Calculated properties

gallium(III) nitride, arsenic atom occupying a nitrogen lattice site paired with a manganese atom occupying a gallium lattice site (AsN–MnGa), charge -1, spin 5/2, about C3v symmetry, nucleus: Ga with 4 N at 1.90 to 1.99 Å, 2.84 Å from the atom with the most spin, mean of 3 alike by DFT-HSE06 (remark: the isotropic part lacks core polarization) -> isotropic hf interaction constant a of ⁶⁹Ga 1.43 MHz, ⁶⁹Ga anisotropic hyperfine parameter b (A∥ = a + 2b) -0.51 MHz